* wurtzite gallium nitride, complex formed by a H interstitial defect and substitutional Li on the Ga site, charge 0, spin 1/2, about Cs symmetry, nucleus: Ga with 4 N at 1.94 to 1.95 Å, 4.76 Å from the atom with the most spin, mean of 2 alike: PBEsol on HSE06 geometries (remark: the isotropic part lacks core polarization) Fermi contact term for ⁶⁹Ga -7.90 MHz, b(⁶⁹Ga) (axial hf term, A∥ = a + 2b) 1.89 MHz
* the transition state of the gas-phase ligand exchange IrH3F3 + AlH3 → IrH4F2 + AlH2F, quartet path: ωB97X-D3(BJ) unsigned imaginary frequency νi 194 cm⁻¹, d(F–Al) of the additional bond between the reactants 1.81 angstrom, MBO(F–Al) for the additional bond between reactants 1 and 2 0.67, q_Hirshfeld (first reactant fragment) -0.14 e, spin density summed over the first reactant's atoms 1.92